Relaxed structures from a DFT study of these cases:
- an O vacancy with added 2 H near the interface of amorphous ZrO2 on amorphous Al2O3
- an O vacancy near the interface of amorphous ZrO2 on amorphous Al2O3

They can include metastable forms and reference structures, such as a clean host or a free molecule. Learned potentials proposed many of the starting structures, and made any amorphous part.

A periodic cell (Al52H2O157Zr40, charge +4), relaxed in HSE06:
251
Lattice="11 0 0 0 11 0 0 0 23.5601" pbc="T T T"
O 0.678 4.535 0.133
Zr 10.976 6.563 0.183
Zr 1.084 9.492 0.313
Zr 4.582 2.26 0.453
O 9.577 3.088 0.532
O 3.819 5.391 0.518
O 6.934 7.191 0.546
O 2.284 0.153 0.551
Zr 8.081 1.792 0.782
O 9.842 8.178 0.994
Zr 7.899 8.876 0.983
Zr 4.377 10.018 1.082
O 1.307 7.666 1.443
O 8.46 10.916 1.384
O 4.262 7.754 1.483
O 0.819 1.927 1.649
O 7.404 4.951 1.578
O 6.197 9.777 1.763
Zr 5.377 5.754 1.917
O 4.28 1.038 2.015
O 4.972 3.635 2.056
Zr 10.965 3.781 2.136
O 10.149 5.741 2.074
O 0.554 9.981 2.251
O 6.934 1.612 2.588
O 3.171 9.815 2.749
Zr 2.001 0.596 2.755
Zr 10.62 8.211 2.903
O 1.631 4.276 3.003
O 8.438 8.951 3.069
Zr 8.347 5.341 3.326
Zr 2.971 7.867 3.302
Zr 7.4 10.754 3.334
O 3.924 6.09 3.397
O 6.671 6.655 3.39
Zr 5.179 2.318 3.597
O 9.517 3.584 3.602
O 1.185 7.108 3.917
O 3.269 1.585 4.126
O 8.99 0.671 4.246
O 7.004 3.931 4.208
O 9.434 6.983 4.313
O 0.977 0.719 4.501
Zr 2.727 4.788 4.514
O 6.081 9.601 4.475
O 4.474 3.833 4.738
Zr 7.494 7.934 4.849
O 10.952 9.053 4.815
Zr 8.358 2.497 5.012
O 6.458 1.529 5.226
O 3.468 8.235 5.277
Zr 10.375 10.826 5.503
O 1.744 3.34 5.641
O 7.576 6.009 5.74
Zr 0.12 7.153 5.718
O 8.559 9.52 5.733
Zr 2.364 1.391 5.962
Zr 5.958 4.676 5.957
O 1.728 5.842 6.017
Zr 4.84 9.441 6.138
O 4.205 0.4 6.329
O 10.043 1.927 6.268
O 10.281 5.409 6.454
O 4.299 5.812 6.485
O 6.488 8.292 6.627
O 7.808 3.533 6.693
O 1.409 10.83 6.815
O 4.976 3.208 7.192
Zr 0.769 4.16 7.205
O 1.052 8.05 7.303
Zr 5.836 1.348 7.398
Zr 2.983 6.91 7.383
O 7.84 0.732 7.646
Zr 8.514 5.341 7.55
Zr 7.918 9.499 7.632
O 10.01 10.424 7.565
O 1.646 2.353 7.932
O 8.992 7.524 7.908
O 6.469 5.298 8.016
O 3.727 8.727 7.968
O 5.874 10.284 7.973
Zr 9.585 1.569 8.213
O 10.084 3.719 8.406
Zr 0.801 9.815 8.358
O 1.605 5.578 8.496
O 4.059 0.95 8.991
Zr 5.161 4.186 8.961
O 6.215 2.399 9.226
O 3.984 6.153 9.43
O 0.067 0.709 9.504
Zr 4.377 9.977 9.496
O 8.679 5.573 9.592
O 8.623 9.462 9.642
O 3.266 3.637 9.697
Zr 2.258 1.696 9.76
Zr 9.516 7.449 9.911
O 2.213 10.418 9.862
O 9.014 2.159 10.101
O 0.39 8.469 10.052
O 5.928 8.454 10.173
Zr 2.197 5.173 10.342
O 0.922 3.634 10.622
Zr 9.669 4.047 10.562
O 5.762 10.862 10.865
Zr 5.595 1.842 11.049
O 5.595 4.088 11.034
O 10.745 5.991 11.035
Zr 4.752 7.121 11.02
O 3.537 8.716 11.134
Zr 7.388 9.655 11.204
Zr 10.202 0.913 11.399
O 3.681 1.735 11.454
O 8.47 7.781 11.565
Zr 1.528 9.15 11.557
O 1.295 1.406 11.783
O 8.267 0.385 11.95
O 3.094 6.131 12.025
O 8.349 4.429 12.136
O 10.221 2.748 12.249
Al 6.643 4.638 12.274
O 6.219 6.416 12.32
O 10.958 10.142 12.285
Al 0.919 3.168 12.38
Al 10.758 6.226 12.789
Al 2.783 1.266 12.907
O 6.487 2.159 12.881
O 0.986 7.552 13.027
Al 7.638 7.3 13.113
O 7.113 9.059 13.135
O 0.771 4.819 13.203
O 2.183 10.501 13.364
Al 8.159 1.355 13.505
O 2.198 2.867 13.598
H 5.104 5.857 13.671
O 9.157 6.282 13.676
Al 2.516 6.729 13.655
O 4.282 0.672 13.789
O 9.86 0.722 13.908
Al 0.394 10.751 14.02
O 6.687 4.537 14.062
O 3.52 8.168 14.081
Al 8.486 4.543 14.167
Al 5.667 1.55 14.356
H 0.414 8.514 14.371
Al 3.654 10.044 14.435
O 8.687 2.81 14.453
O 4.592 5.813 14.501
O 7.052 0.469 14.677
Al 6.914 9.69 14.757
Al 1.549 4.108 14.855
O 6.826 7.324 14.88
O 0.278 9.222 15.046
Al 10.226 2.102 15.14
Al 4.928 7.614 15.128
O 0.835 1.099 15.2
O 2.098 5.848 15.19
O 5.237 9.446 15.232
Al 5.545 4.513 15.385
O 10.837 3.841 15.471
O 5.274 2.736 15.634
O 8.278 9.234 15.813
O 8.433 5.217 15.974
O 3.166 10.852 15.966
Al 8.198 7.309 16.09
O 2.387 3.193 16.178
Al 2.208 1.361 16.255
O 9.965 7.112 16.369
O 9.539 1.25 16.535
Al 10.236 5.198 16.615
O 4.294 7.255 16.727
Al 0.067 8.442 16.697
Al 9.03 10.529 16.729
Al 2.318 6.285 16.967
O 5.848 4.923 17.076
Al 5.506 2.373 17.442
O 1.634 7.934 17.358
Al 4.178 10.425 17.377
O 0.724 5.543 17.49
O 7.218 2.915 17.599
Al 7.637 4.735 17.555
O 7.313 7.158 17.633
O 10.386 9.833 17.614
O 5.337 0.691 17.766
Al 8.506 1.783 17.826
O 7.911 0.11 17.927
Al 5.55 7.596 17.932
O 2.523 1.544 17.951
Al 2.535 3.4 17.978
O 9.553 4.425 18.122
O 3.169 5.183 18.067
O 5.378 9.312 18.094
O 2.81 10.116 18.464
O 4.375 3.177 18.577
Al 4.861 4.975 18.657
Al 2.035 8.658 18.929
Al 6.607 10.387 18.855
O 1.123 3.566 19.087
Al 0.144 5.069 19.193
O 7.573 5.168 19.289
O 5.255 6.603 19.319
O 9.143 2.114 19.382
Al 7.919 7.04 19.442
Al 10.618 10.441 19.364
Al 2.564 0.565 19.523
O 9.641 6.952 19.644
O 7.458 8.937 19.581
O 0.749 0.708 19.717
Al 8.768 3.898 19.832
O 0.533 9.009 19.772
O 1.042 6.283 20.197
O 2.944 7.968 20.231
O 6.592 0.48 20.327
Al 0.857 2.39 20.392
O 2.626 2.071 20.497
O 5.233 4.461 20.451
O 9.359 10.775 20.525
Al 10.904 7.591 20.617
Al 8.191 1.293 20.715
Al 3.858 3.268 20.663
O 10.257 4.238 20.737
O 3.647 10.695 20.788
O 7.75 3.054 21.039
Al 5.699 6.105 21.137
Al 2.6 6.355 21.063
O 7.192 7.06 21.139
Al 7.143 8.802 21.307
O 2.869 4.584 21.389
Al 3.887 8.944 21.396
Al 5.179 0.337 21.491
O 4.952 2.272 21.655
O 5.566 9.43 21.688
Al 6.306 3.472 21.851
O 4.31 6.977 21.905
O 0.374 2.422 22.119
O 0.046 8.091 22.317
Al 9.459 10.619 22.284
O 8.435 1.031 22.475
O 6.38 5.091 22.524
Al 10.297 3.867 22.572
O 8.283 9.319 22.553
O 1.964 6.428 22.783
O 9.356 5.505 22.93
O 0.008 10.94 23.016
O 3.1 8.918 23.085
Al 2.453 4.575 23.169
O 5.025 0.37 23.266
Al 1.229 1.549 23.477
O 6.52 2.713 23.512
O 2.717 2.8 23.466
Al 7.693 5.7 23.515
Al 3.476 7.11 23.547

A periodic cell (Al52H2O157Zr40, charge +3, net moment 1 μB), relaxed in HSE06:
251
Lattice="11 0 0 0 11 0 0 0 23.5601" pbc="T T T"
O 0.681 4.537 0.127
Zr 10.981 6.566 0.18
Zr 1.081 9.495 0.32
O 2.279 0.16 0.535
Zr 4.583 2.261 0.455
O 9.574 3.093 0.525
O 3.82 5.388 0.507
O 6.95 7.196 0.535
Zr 8.081 1.797 0.787
O 9.858 8.192 0.984
Zr 7.907 8.879 0.983
Zr 4.38 10.018 1.068
O 1.32 7.658 1.44
O 8.463 10.924 1.377
O 4.273 7.75 1.466
O 0.814 1.94 1.636
O 7.4 4.951 1.583
O 6.2 9.778 1.746
Zr 5.366 5.754 1.925
O 4.282 1.039 2.007
O 4.965 3.639 2.052
Zr 10.957 3.792 2.144
O 10.15 5.758 2.073
O 0.548 9.973 2.246
O 6.921 1.617 2.581
Zr 1.989 0.602 2.744
O 3.154 9.819 2.7
Zr 10.606 8.19 2.91
O 1.615 4.291 3.008
O 8.437 8.95 3.059
Zr 8.323 5.342 3.345
Zr 2.951 7.871 3.269
Zr 7.39 10.758 3.331
O 3.909 6.09 3.384
O 6.658 6.665 3.379
Zr 5.162 2.33 3.606
O 9.498 3.59 3.6
O 1.173 7.09 3.921
O 3.249 1.595 4.108
O 8.967 0.681 4.238
O 6.978 3.943 4.215
O 9.418 6.978 4.315
O 0.944 0.746 4.462
Zr 2.702 4.818 4.531
O 6.079 9.614 4.462
O 4.446 3.848 4.743
O 10.94 9.049 4.805
Zr 7.479 7.942 4.851
Zr 8.329 2.502 5.019
O 6.428 1.541 5.217
O 3.458 8.302 5.18
Zr 10.361 10.83 5.495
O 1.716 3.356 5.627
O 7.546 6.013 5.741
Zr 0.118 7.155 5.732
O 8.545 9.521 5.718
Zr 2.331 1.402 5.947
Zr 5.915 4.695 5.988
O 1.718 5.854 6.046
Zr 4.806 9.441 6.119
O 4.17 0.401 6.301
O 10.012 1.927 6.259
O 10.262 5.426 6.473
O 4.266 5.848 6.499
O 6.463 8.3 6.61
O 7.784 3.538 6.696
O 1.339 10.847 6.751
O 4.931 3.222 7.206
Zr 0.756 4.162 7.222
O 1.052 8.055 7.308
Zr 5.789 1.356 7.403
Zr 2.938 6.88 7.495
O 7.798 0.746 7.627
Zr 8.484 5.344 7.562
Zr 7.882 9.514 7.622
O 9.968 10.435 7.553
O 1.645 2.355 7.904
O 8.936 7.525 7.903
O 3.731 8.715 7.949
O 6.437 5.283 8.034
O 5.846 10.293 7.952
Zr 9.545 1.571 8.207
Zr 0.775 9.841 8.347
O 10.063 3.701 8.398
O 1.589 5.539 8.508
O 4.011 0.945 8.928
Zr 5.096 4.188 9
O 6.172 2.395 9.226
O 0.051 0.719 9.472
O 3.982 6.155 9.462
Zr 4.364 9.983 9.483
O 8.691 5.56 9.598
O 8.559 9.476 9.623
Zr 2.299 1.774 9.743
O 3.212 3.681 9.743
O 2.204 10.354 9.815
Zr 9.478 7.472 9.902
O 0.23 8.585 9.978
O 8.987 2.152 10.1
O 5.919 8.45 10.162
Zr 2.087 5.324 10.453
O 0.846 3.693 10.63
Zr 9.673 4.019 10.56
O 5.782 10.884 10.802
O 10.761 6.047 11.044
Zr 4.715 7.156 11.047
Zr 5.659 1.853 11.083
O 5.627 4.071 11.05
O 3.617 8.823 11.215
Zr 7.362 9.656 11.201
Zr 10.233 0.854 11.374
O 3.743 1.709 11.441
Zr 1.552 9.055 11.456
O 8.456 7.799 11.575
O 1.337 1.424 11.718
O 8.285 0.364 11.953
O 3.157 6.106 12.14
O 8.372 4.43 12.157
O 10.219 2.673 12.255
Al 6.663 4.675 12.271
O 6.217 6.433 12.32
O 10.998 10.124 12.273
Al 0.908 3.149 12.36
Al 10.751 6.237 12.806
Al 2.806 1.248 12.876
O 6.537 2.142 12.911
Al 7.627 7.316 13.119
O 0.979 7.536 13.1
O 7.069 9.066 13.145
O 0.744 4.799 13.194
O 2.205 10.518 13.371
Al 8.197 1.334 13.511
O 2.194 2.85 13.578
H 5.054 5.842 13.687
O 9.145 6.295 13.689
Al 2.517 6.753 13.701
O 4.317 0.671 13.784
O 9.863 0.669 13.952
Al 0.423 10.722 14.003
O 6.698 4.536 14.059
O 3.533 8.179 14.125
Al 8.496 4.53 14.158
Al 5.699 1.538 14.37
H 0.458 8.494 14.36
Al 3.659 10.054 14.428
O 8.715 2.799 14.459
O 4.61 5.815 14.553
O 7.081 0.459 14.704
Al 1.557 4.094 14.836
Al 6.918 9.683 14.777
O 6.829 7.337 14.898
O 0.306 9.203 15.043
Al 10.249 2.082 15.141
O 0.85 1.092 15.196
O 2.098 5.832 15.204
Al 4.939 7.618 15.155
O 5.242 9.461 15.29
Al 5.57 4.507 15.392
O 10.855 3.831 15.48
O 5.3 2.731 15.643
O 8.297 9.226 15.818
O 8.441 5.207 15.976
O 3.184 10.863 15.962
Al 8.215 7.301 16.088
Al 2.223 1.36 16.243
O 2.405 3.192 16.168
O 9.98 7.099 16.375
O 9.569 1.258 16.555
Al 10.248 5.183 16.614
Al 0.079 8.437 16.683
Al 9.052 10.536 16.712
O 4.307 7.257 16.753
Al 2.314 6.269 16.976
O 5.864 4.918 17.086
Al 4.222 10.394 17.338
Al 5.521 2.363 17.446
O 1.641 7.922 17.356
O 0.728 5.53 17.504
O 7.231 2.909 17.618
Al 7.651 4.732 17.562
O 7.333 7.149 17.639
O 10.399 9.826 17.607
O 5.354 0.679 17.759
Al 8.528 1.784 17.835
O 7.935 0.108 17.926
O 2.52 1.546 17.944
Al 5.572 7.587 17.943
Al 2.536 3.394 17.972
O 9.556 4.416 18.124
O 3.176 5.173 18.074
O 5.409 9.302 18.11
O 2.845 10.106 18.44
O 4.384 3.168 18.578
Al 4.87 4.968 18.657
Al 2.056 8.659 18.915
Al 6.633 10.382 18.855
O 1.125 3.559 19.093
Al 0.146 5.065 19.203
O 7.585 5.169 19.297
O 5.266 6.593 19.324
O 9.164 2.113 19.393
Al 7.941 7.038 19.445
Al 10.627 10.431 19.355
Al 2.586 0.555 19.5
O 9.662 6.946 19.642
O 7.488 8.936 19.586
O 0.769 0.69 19.709
Al 8.774 3.896 19.836
O 0.553 9.005 19.762
O 1.057 6.278 20.195
O 2.957 7.965 20.221
O 6.607 0.476 20.324
Al 0.875 2.367 20.385
O 5.243 4.455 20.45
O 2.64 2.057 20.488
O 9.375 10.775 20.523
Al 10.925 7.59 20.613
Al 8.202 1.292 20.717
Al 3.866 3.261 20.654
O 10.253 4.258 20.742
O 3.66 10.689 20.773
O 7.752 3.049 21.034
Al 5.712 6.101 21.134
Al 2.615 6.351 21.055
O 7.203 7.059 21.135
Al 7.154 8.799 21.308
O 2.879 4.578 21.381
Al 3.896 8.942 21.389
Al 5.187 0.336 21.483
O 4.961 2.267 21.644
O 5.575 9.427 21.681
Al 6.31 3.469 21.849
O 4.32 6.972 21.898
O 0.377 2.424 22.105
O 0.054 8.09 22.31
Al 9.463 10.62 22.284
O 8.44 1.032 22.474
O 6.392 5.089 22.52
O 8.291 9.321 22.55
Al 10.301 3.872 22.57
O 1.97 6.426 22.772
O 9.359 5.509 22.934
O 0.009 10.943 23.013
O 3.104 8.917 23.074
Al 2.455 4.575 23.162
O 5.025 0.372 23.255
Al 1.228 1.553 23.47
O 6.52 2.713 23.508
O 2.719 2.8 23.456
Al 7.698 5.697 23.524
Al 3.481 7.109 23.538

A periodic cell (Al52H2O157Zr40, charge +2), relaxed in HSE06:
251
Lattice="11 0 0 0 11 0 0 0 23.5601" pbc="T T T"
Al 3.26 7.154 0.071
O 0.68 4.527 0.164
Zr 10.982 6.563 0.186
Zr 4.608 2.272 0.421
Zr 1.064 9.479 0.355
O 3.721 5.432 0.542
O 2.271 0.151 0.58
O 9.575 3.107 0.554
O 7.035 7.229 0.557
Zr 8.098 1.787 0.793
O 10.025 8.293 1.033
Zr 7.962 8.925 1.019
Zr 4.434 10.013 1.06
O 1.631 7.579 1.295
O 4.322 7.785 1.43
O 8.543 10.931 1.398
O 7.394 4.979 1.598
O 0.84 1.957 1.67
O 6.259 9.823 1.749
Zr 5.34 5.798 1.867
O 4.285 1.069 1.98
O 4.974 3.661 2.012
O 10.175 5.846 2.097
Zr 10.976 3.808 2.156
O 0.703 9.858 2.35
O 6.918 1.591 2.532
Zr 2.054 0.593 2.75
O 3.289 9.842 2.761
Zr 10.579 8.153 3.021
O 1.608 4.315 3.053
O 8.438 8.941 3.088
Zr 2.921 7.9 3.199
Zr 8.28 5.344 3.377
O 3.902 6.142 3.365
O 6.612 6.688 3.381
Zr 7.429 10.795 3.437
Zr 5.194 2.329 3.557
O 9.486 3.626 3.581
O 1.183 7.207 3.884
O 9.089 0.768 4.118
O 3.318 1.521 4.133
O 6.953 3.902 4.195
O 0.969 0.779 4.442
O 9.371 6.982 4.359
O 6.008 9.566 4.432
Zr 2.727 4.874 4.548
O 4.437 3.815 4.702
Zr 7.436 7.949 4.828
O 10.812 9.011 4.929
Zr 8.362 2.498 4.988
O 6.538 1.396 5.082
O 3.433 8.298 5.334
Zr 10.395 10.88 5.477
O 7.557 5.973 5.648
O 8.411 9.762 5.591
O 1.814 3.377 5.666
Zr 2.346 1.403 5.948
Zr 5.882 4.699 5.944
O 1.583 5.918 5.967
Zr 10.878 7.158 5.955
Zr 4.862 9.556 6.136
O 9.995 1.924 6.269
O 10.243 5.17 6.288
O 4.185 5.827 6.309
O 4.16 0.479 6.416
O 6.533 8.347 6.624
O 7.743 3.487 6.679
O 1.288 10.87 6.712
Zr 2.942 7.159 7.072
O 4.995 3.312 7.238
Zr 0.802 4.18 7.201
O 1.091 8.154 7.294
Zr 8.524 5.265 7.467
Zr 7.872 9.724 7.535
O 9.95 10.465 7.544
Zr 5.822 1.491 7.554
O 9.423 7.314 7.597
O 7.826 0.826 7.749
O 1.596 2.327 7.93
O 6.462 5.411 7.894
O 5.886 10.355 7.903
O 3.845 8.735 7.958
Zr 9.628 1.607 8.26
O 10.095 3.743 8.416
O 1.703 5.634 8.409
Zr 0.794 9.921 8.396
O 4.322 1.115 9.092
Zr 5.272 4.361 9.081
O 6.375 2.587 9.241
O 8.451 9.201 9.448
O 10.993 0.648 9.547
O 8.62 5.598 9.499
Zr 4.408 10.034 9.523
O 2.335 10.656 9.494
O 3.397 3.642 9.562
Zr 2.349 1.801 9.766
Zr 9.548 7.412 9.828
O 4.226 6.087 9.857
O 0.341 8.566 10.025
O 9.062 2.181 10.152
Zr 2.317 5.274 10.215
O 5.758 8.5 10.398
O 1.066 3.694 10.571
Zr 9.624 4.091 10.58
O 5.939 10.931 10.731
Zr 5.61 1.885 10.995
O 10.606 6.009 11.04
O 5.608 4.011 11.128
O 3.475 9.169 11.214
Zr 7.405 9.593 11.169
O 2.354 6.915 11.433
Zr 10.264 0.954 11.484
O 3.703 1.731 11.486
Zr 4.509 7.347 11.461
O 8.566 7.766 11.547
Zr 1.492 8.904 11.72
O 1.338 1.456 11.765
O 8.346 0.293 11.923
O 8.293 4.43 12.097
O 10.312 2.895 12.248
Al 1.004 3.304 12.321
Al 6.59 4.727 12.315
O 6.227 6.463 12.31
O 0.015 10.153 12.306
H 3.423 5.221 12.661
Al 10.643 6.31 12.788
Al 2.74 1.316 12.923
O 6.516 2.026 12.866
O 0.887 5.01 13.108
Al 7.646 7.278 13.076
O 7.15 9.024 13.1
O 0.803 7.598 13.203
Al 2.263 6.418 13.392
Al 8.137 1.255 13.492
O 3.709 7.576 13.546
O 2.183 10.408 13.499
O 2.19 2.943 13.593
O 9.091 6.228 13.69
O 9.909 0.793 13.807
O 4.222 0.811 13.852
H 4.21 5.28 13.907
O 6.708 4.455 14.063
Al 0.34 10.666 14.096
Al 8.482 4.478 14.162
Al 5.712 1.528 14.364
O 8.664 2.745 14.442
Al 3.671 10.248 14.485
O 7.015 0.349 14.662
Al 6.834 9.554 14.743
O 4.566 5.508 14.797
Al 1.592 4.103 14.899
O 6.785 7.283 14.861
Al 4.863 7.365 14.942
O 5.074 9.274 14.925
O 0.91 1.158 15.125
Al 10.263 2.108 15.073
O 2.072 5.832 15.16
O 10.84 3.872 15.375
O 10.76 9.649 15.408
Al 5.683 4.378 15.463
O 5.377 2.632 15.719
O 8.162 9.16 15.849
O 8.437 5.142 15.978
Al 8.171 7.311 16.081
O 3.242 10.903 16.055
O 2.403 3.178 16.209
Al 2.199 1.368 16.288
O 9.944 7.079 16.367
O 9.661 1.22 16.491
Al 10.258 5.217 16.578
O 4.248 7.253 16.634
Al 9.267 10.412 16.557
Al 0.021 8.455 16.691
Al 2.378 6.299 16.901
O 5.909 4.833 17.152
O 1.614 7.937 17.329
O 0.772 5.515 17.44
Al 5.588 2.357 17.529
Al 4.163 10.478 17.51
O 7.311 2.861 17.637
Al 7.7 4.7 17.586
O 7.294 7.101 17.622
O 7.995 0.027 17.79
Al 8.585 1.673 17.782
Al 5.525 7.574 17.845
O 10.314 9.698 17.821
O 5.376 0.688 17.901
O 2.544 1.533 17.989
Al 2.572 3.404 17.991
O 5.418 9.306 17.966
O 9.62 4.437 18.127
O 3.207 5.18 18.05
O 2.775 10.106 18.508
O 4.397 3.164 18.64
Al 4.889 4.977 18.678
Al 6.689 10.366 18.766
Al 2.004 8.625 18.926
O 1.162 3.556 19.088
Al 0.19 5.055 19.134
O 7.628 5.143 19.309
O 5.267 6.62 19.287
O 9.171 2.071 19.363
Al 7.895 7.03 19.438
Al 10.616 10.4 19.43
Al 2.534 0.555 19.577
O 7.438 8.916 19.574
O 9.615 6.982 19.674
O 0.729 0.712 19.753
Al 8.818 3.858 19.82
O 0.593 9.017 19.893
O 1.054 6.29 20.129
O 2.987 7.942 20.182
O 6.642 0.434 20.307
Al 0.847 2.406 20.415
O 2.619 2.061 20.543
O 5.264 4.486 20.472
Al 3.884 3.246 20.637
Al 10.904 7.571 20.627
O 9.357 10.76 20.571
Al 8.21 1.275 20.711
O 10.308 4.186 20.74
O 3.672 10.681 20.781
O 7.781 3.045 21.031
Al 2.616 6.342 21.019
O 7.171 7.058 21.148
Al 5.666 6.135 21.183
Al 7.152 8.806 21.307
O 2.894 4.568 21.354
Al 3.888 8.91 21.401
Al 5.213 0.312 21.464
O 4.997 2.265 21.617
O 5.569 9.412 21.71
Al 6.336 3.491 21.837
O 4.259 6.981 21.937
O 0.381 2.413 22.153
O 0.011 8.059 22.332
Al 9.459 10.624 22.322
O 8.433 1.036 22.484
Al 10.307 3.854 22.591
O 6.365 5.105 22.57
O 8.293 9.315 22.569
O 1.89 6.373 22.679
O 9.372 5.5 22.935
Al 2.442 4.572 23.134
O 3.053 8.947 23.056
O 0.005 10.939 23.055
O 5.041 0.378 23.242
O 2.733 2.802 23.448
Al 1.246 1.555 23.503
O 6.547 2.724 23.493
Al 7.709 5.709 23.533
